Calculated properties

crystal & case & method & remark & result \\
\hline
amorphous InGaZnO4 & In atom (bonded to 5 O and 1 H; to 6 O without the defect; 1.98 Å from the defect) at an O vacancy holding one H (charge -1; as H on metal; the missing O was bonded to 2 In, 1 Ga and 1 Zn; nearest metals In at 2.1 Å, Ga at 2.1 Å, Zn at 2.2 Å, In at 2.3 Å and Zn at 3.3 Å) & r2SCAN & such values missed their lab check, which had only other elements; a learned potential made the glass; it may ionize in a larger cell; metals trap two of the electrons, and in HSE06 such forms are almost never as stable as charge +1 & C_Q (e²qQ/h) of ¹¹⁵In 140 MHz; asymmetry parameter η of the electric field gradient tensor 0.53 \\
amorphous InGaZnO_x (In/Ga/Zn molar ratio 3/1/1) & In atom (bonded to 6 O; 2.73 Å from the defect) at interstitial H (charge -1; as a hydroxyl; nearest metals In at 2.5 Å, Zn at 2.7 Å, In at 2.7 Å, In at 2.8 Å and In at 3.1 Å) & LAK on r2SCAN geometries & such values missed their lab check, which had only other elements; a learned potential made the glass; it may ionize in a larger cell; metals trap two of the electrons, and in HSE06 such forms are almost never as stable as charge +1; includes a lasting rearrangement of the glass & C_Q (e²qQ/h) of ¹¹⁵In -272 MHz \\
amorphous In-Ga-Zn oxide (In:Ga:Zn = 2:1:1) & In atom (bonded to 5 O and 1 H; to 6 O without the defect; 2.03 Å from the defect) at an O vacancy holding one H (charge -1; as H on metal; the missing O was bonded to 1 In and 2 Ga; nearest metals Ga at 1.8 Å, In at 2.1 Å, Ga at 2.7 Å, In at 3.2 Å and Zn at 3.3 Å) & r2SCAN & such values missed their lab check, which had only other elements; a learned potential made the glass; it may ionize in a larger cell; metals trap two of the electrons, and in HSE06 such forms are almost never as stable as charge +1; includes a lasting rearrangement of the glass & C_Q (e²qQ/h) of ¹¹⁵In -281 MHz; asymmetry parameter η of the electric field gradient tensor 0.16 \\
amorphous InGaZnO_x (In/Ga/Zn molar ratio 10/1/1) & In atom (bonded to 6 O at 2.09 to 2.41 Å), defect-free, melt-quenched sample 2 & r2SCAN & such values missed their lab check, which had only other elements; a learned potential made the glass & C_Q (e²qQ/h) of ¹¹⁵In 205 MHz; asymmetry parameter η of the electric field gradient tensor 0.58 \\
amorphous In-Ga-Zn oxide (In:Ga:Zn = 4:2:3) & In atom (bonded to 5 O; to 6 O without the defect; 2.31 Å from the defect) at an O vacancy (charge +2; the missing O was bonded to 2 In and 2 Ga; nearest metals Ga at 2.3 Å, In at 2.3 Å, Ga at 2.6 Å, In at 2.6 Å and In at 3.4 Å) & r2SCAN & such values missed their lab check, which had only other elements; a learned potential made the glass & C_Q (e²qQ/h) of ¹¹⁵In -100 MHz; asymmetry parameter η of the electric field gradient tensor 0.28 \\
non-crystalline In-Zn oxide of metal composition In:Zn = 2:1 & In atom (with a share of the trapped electrons; neighbours O at 2.12, 2.24, 2.31 and 2.32 Å; nearest metal In at 3.04 Å; 1.41 Å from the defect) at an O vacancy (charge 0; the missing O was bonded to 3 In; nearest metals In at 1.4 Å, In at 2.1 Å, In at 2.4 Å, In at 3.3 Å and In at 3.3 Å) & r2SCAN & such values missed their lab check, which had only other elements; a learned potential made the glass & C_Q (e²qQ/h) of ¹¹⁵In -217 MHz; asymmetry parameter η of the electric field gradient tensor 0.49 \\
amorphous InGaZnO_x (In/Ga/Zn molar ratio 4/1/1) & In atom (bonded to 5 O; to 4 O without the defect; 3.89 Å from the defect) at an O vacancy holding two H (charge +2; as one H on metal and a hydroxyl; the missing O was bonded to 4 In; nearest metals In at 2.1 Å, In at 2.2 Å, In at 2.3 Å, In at 2.7 Å and In at 3.6 Å) & HSE06 on r2SCAN geometries & such values missed their lab check, which had only other elements; a learned potential made the glass; includes a lasting rearrangement of the glass & C_Q (e²qQ/h) of ¹¹⁵In 145 MHz \\
amorphous In-Ga-Zn oxide (In:Ga:Zn = 5:1:3) & In atom (with a share of the trapped electrons; neighbours O at 2.08, 2.10 and 2.20 Å; nearest metal Zn at 2.64 Å; 3.13 Å from the defect) at interstitial H (charge -1; as a hydroxyl; nearest metals Ga at 2.4 Å, Ga at 2.5 Å, In at 2.6 Å, Zn at 3.0 Å and In at 3.1 Å) & HSE06 on r2SCAN geometries & such values missed their lab check, which had only other elements; a learned potential made the glass; it may ionize in a larger cell; metals trap two of the electrons, and in HSE06 such forms are almost never as stable as charge +1; includes a lasting rearrangement of the glass & C_Q (e²qQ/h) of ¹¹⁵In 260 MHz; asymmetry parameter η of the electric field gradient tensor 0.63 \\
non-crystalline In-Ga oxide of metal composition In:Ga = 3:1 & In atom (bonded to 5 O; to 6 O without the defect; 2.50 Å from the defect) at an O vacancy (charge +2; the missing O was bonded to 4 In and 1 Ga; nearest metals Ga at 2.2 Å, In at 2.2 Å, In at 2.4 Å, In at 2.5 Å and In at 2.6 Å) & LAK on r2SCAN geometries & such values missed their lab check, which had only other elements; a learned potential made the glass; includes a lasting rearrangement of the glass & C_Q (e²qQ/h) of ¹¹⁵In -67 MHz \\
amorphous In-Ga-Zn oxide (In:Ga:Zn = 3:1:2) & In atom (bonded to 6 O; to 5 O without the defect; 3.97 Å from the defect) at interstitial H (charge -1; as a hydroxyl; nearest metals Ga at 2.5 Å, In at 2.8 Å, Zn at 2.8 Å, Zn at 3.2 Å and Ga at 3.3 Å) & LAK on r2SCAN geometries & such values missed their lab check, which had only other elements; a learned potential made the glass; it may ionize in a larger cell; metals trap two of the electrons, and in HSE06 such forms are almost never as stable as charge +1; the sign means little, as η is near 1 & C_Q (e²qQ/h) of ¹¹⁵In 284 MHz \\
non-crystalline In-Ga oxide of metal composition In:Ga = 1:2 & In atom (bonded to 5 O; 2.76 Å from the defect) at an O vacancy (charge 0; the missing O was bonded to 2 In and 2 Ga; nearest metals Ga at 1.8 Å, In at 1.8 Å, Ga at 2.2 Å, In at 2.8 Å and Ga at 3.5 Å) & HSE06 on r2SCAN geometries & such values missed their lab check, which had only other elements; a learned potential made the glass; includes a lasting rearrangement of the glass & C_Q (e²qQ/h) of ¹¹⁵In 489 MHz \\
amorphous In-Ga oxide (In:Ga = 1:5) & In atom (with a share of the trapped electrons; neighbours O at 2.16, 2.19, 2.48 and 2.56 Å; nearest metal Ga at 2.61 Å; 1.82 Å from the defect) at an O vacancy holding one H (charge -1; as H on metal; the missing O was bonded to 3 Ga; nearest metals Ga at 1.6 Å, In at 1.8 Å, Ga at 2.1 Å, Ga at 3.1 Å and Ga at 3.4 Å) & LAK on r2SCAN geometries & such values missed their lab check, which had only other elements; a learned potential made the glass; metals trap two of the electrons, and in HSE06 such forms are almost never as stable as charge +1; the sign means little, as η is near 1 & C_Q (e²qQ/h) of ¹¹⁵In 301 MHz; asymmetry parameter η of the electric field gradient tensor 0.96 \\
non-crystalline In-Ga oxide of metal composition In:Ga = 1:1 & In atom (bonded to 6 O; 3.54 Å from the defect) at interstitial H (charge -1; as H on metal; nearest metals Ga at 1.6 Å, Ga at 2.0 Å, Ga at 2.8 Å, In at 3.2 Å and In at 3.2 Å) & HSE06 on r2SCAN geometries & such values missed their lab check, which had only other elements; a learned potential made the glass; usually not the lowest form at this charge & C_Q (e²qQ/h) of ¹¹⁵In -164 MHz \\